| Formula | Case | Functional | Remark | Result |
|---|---|---|---|---|
| reaction Ta((CH3)3CN)* → Ta(CH3C(CH2)(CH3)N)* + H* on Al-terminated Al3Ta(110) | - | rev-vdW-DF2 | this method missed its lab check; the barrier may be too low, as DFT didn't follow the whole path | activation barrier relative to the adsorbed reactant 0.89 eV |
| dissociation step Mo(NH)(CO)2(ad) → Mo(CO)2(ad) + NH(ad) on β-Mo2N(001) with mixed Mo/N termination | - | rev-vdW-DF2 | this method missed its lab check | activation barrier relative to the adsorbed reactant 0.72 eV |
| the reaction SiCl2I* → SiClI* + Cl* on Si-terminated TaSi2(10-12) | - | rev-vdW-DF2 | this method missed its lab check | activation barrier relative to the adsorbed reactant 0.27 eV |
| surface reaction Al(CH3CH(CH2)CH3)2Cl(ads) → Al(CH3CH(CH2)CH3)2(ads) + Cl(ads) on IrAl(110) with mixed Al/Ir termination | - | rev-vdW-DF2 | this method missed its lab check; an adsorbate has partly split; the saddle has no imaginary mode on a rigid slab; the saddle is mainly another motion than the bond's breaking | activation barrier relative to the adsorbed reactant 0.18 eV |
| CH2CHCCH(ads) → CHCHCCH(ads) + H(ads) on the Cu(111) surface | - | optB88-vdW//rev-vdW-DF2 | the same calculation in rev-vdW-DF2 missed its lab check | activation barrier relative to the adsorbed reactant 1.41 eV; TS energy vs. gas-phase reactant 0.08 eV |
| WOCl_ads → WO_ads + Cl_ads on silicon-terminated tetragonal WSi2(112) | - | rev-vdW-DF2 | this method missed its lab check | activation barrier relative to the adsorbed reactant 0.54 eV |
| elementary step *SiI2N(C(CH3)(NCH(CH3)2))(CH(CH3)2) → *SiI2 + *iPr-amd on the Si termination of NiSi2(111) | iPr-amd: N,N'-diisopropylacetamidinate | r²SCAN+rVV10//rev-vdW-DF2 | the same calculation in rev-vdW-DF2 missed its lab check; a reactant or product has no intact minimum; further bonds break past the saddle | activation barrier relative to the adsorbed reactant 0.86 eV |
| dissociation of adsorbed CH2CCHCCH into adsorbed CH2CCHC and CH on Ni/Si-terminated NiSi(010) (lattice parameters b < a < c) | - | optB88-vdW//rev-vdW-DF2 | the same calculation in rev-vdW-DF2 missed its lab check | activation barrier relative to the adsorbed reactant 1.61 eV; TS energy vs. gas-phase reactant -2.68 eV |
| bond scission in CHC(CH)N* yielding CHCCH* + N* on Si-terminated CoSi2(111) after adsorption of an additional 16.1 Si atoms nm⁻² | surface cell area 1.12 nm² | rev-vdW-DF2 | this method missed its lab check on clean surfaces' barriers | activation barrier relative to the adsorbed reactant 0.93 eV; ΔETS relative to the clean surface (gas-phase reference for both) 0.55 eV |
| surface reaction SiF3(a) → SiF2(a) + F(a) on the Si termination of hexagonal MoSi2(10-11) | - | r²SCAN+rVV10//rev-vdW-DF2 | the same calculation in rev-vdW-DF2 missed its lab check | activation barrier relative to the adsorbed reactant 0.04 eV |
| surface reaction CHCHCH_ads → C2H2_ads + CH_ads at the N/Ti-terminated (100) surface of TiN | - | optB88-vdW//rev-vdW-DF2 | the same calculation in rev-vdW-DF2 missed its lab check | activation barrier relative to the adsorbed reactant 1.96 eV |
| reaction Rh(chd)* → Rh* + chd* on Rh(111) | chd: 1,3-cyclohexadiene | r²SCAN+rVV10//rev-vdW-DF2 | the same calculation in rev-vdW-DF2 missed its lab check; DFT didn't follow the whole path; the slab's lower magnetic state isn't used | activation barrier relative to the adsorbed reactant 0.73 eV |
| breakdown of MoO(CH3) already adsorbed on molybdenum (110) into MoO* and CH3* | - | optB88-vdW//rev-vdW-DF2 | the same calculation in rev-vdW-DF2 missed its lab check | activation barrier relative to the adsorbed reactant 0.41 eV |
| the reaction CH3CHC(O)CHCCHCHC* → CH3CHC(O)CHC* + CHCHC* on Ru(0001) | - | optB88-vdW//rev-vdW-DF2 | the same calculation in rev-vdW-DF2 missed its lab check | activation barrier relative to the adsorbed reactant 1.09 eV |
| loss of one H atom from adsorbed CH3N(C)CH2CH2N(C)CH3 to the Al/Co-terminated CoAl(110) surface, leaving CH3N(C)CH2CH2N(C)CH2* and H* | - | optB88-vdW//rev-vdW-DF2 | the same calculation in rev-vdW-DF2 missed its lab check | activation barrier relative to the adsorbed reactant 1.40 eV |
| reaction Ta(CH3NCH2)* → Ta* + CH3NCH2* on N-terminated ε-TaN(10-11) | - | rev-vdW-DF2 | this method missed its lab check | activation barrier relative to the adsorbed reactant 1.43 eV |
| reaction PH3* → PH2* + H* on Ru/Si-terminated CsCl-type RuSi(110) | - | r²SCAN+rVV10//rev-vdW-DF2 | the same calculation in rev-vdW-DF2 missed its lab check; the saddle is mainly another motion than the bond's breaking | activation barrier relative to the adsorbed reactant 0.25 eV; TS energy vs. gas-phase reactant -1.37 eV |
| surface decomposition of CH2OH* to CHOH* + H* on the Si termination of Mo5Si3(110) | - | r²SCAN+rVV10//rev-vdW-DF2 | the same calculation in rev-vdW-DF2 missed its lab check; the barrier may be too low, as DFT didn't follow the whole path | activation barrier relative to the adsorbed reactant 0.71 eV |
| surface reaction Rh(PF3)3_ads → Rh(PF3)2_ads + PF3_ads at the Al/Rh-terminated (110) surface of RhAl | - | r²SCAN+rVV10//rev-vdW-DF2 | the same calculation in rev-vdW-DF2 missed its lab check | activation barrier relative to the adsorbed reactant 0.67 eV |
| the reaction HCHO* → CH2* + O* on Si-terminated ZrSi2(021) (axes c < a < b) | - | r²SCAN+rVV10//rev-vdW-DF2 | the same calculation in rev-vdW-DF2 missed its lab check | activation barrier relative to the adsorbed reactant 0.71 eV; TS energy vs. gas-phase reactant -1.34 eV |
| the reaction CH2N* → HCN* + H* on Al-terminated θ-CuAl2(001) | - | optB88-vdW//rev-vdW-DF2 | the same calculation in rev-vdW-DF2 missed its lab check; the surface itself rearranges | activation barrier relative to the adsorbed reactant 1.21 eV |
| the reaction SiF3CH3* → SiF2CH3* + F* on Si-terminated C49-TiSi2(021) (axes a < c < b) | - | RPBE//rev-vdW-DF2 | DFT didn't follow the whole path | activation barrier relative to the adsorbed reactant 1.07 eV; TS energy vs. gas-phase reactant 1.13 eV |
| the reaction C2H5* → CH3* + CH2* on Si-terminated TiSi(210) (axes b < c < a) | - | optB88-vdW//rev-vdW-DF2 | the same calculation in rev-vdW-DF2 missed its lab check | activation barrier relative to the adsorbed reactant 1.45 eV |
| surface reaction CH3CCN(CH3)CH3_ads → N(CH3)2_ads + CH3CC_ads at the Al/Ni-terminated (110) surface of NiAl | - | optB88-vdW//rev-vdW-DF2 | the same calculation in rev-vdW-DF2 missed its lab check | activation barrier relative to the adsorbed reactant 0.52 eV; TS energy vs. gas-phase reactant -1.73 eV |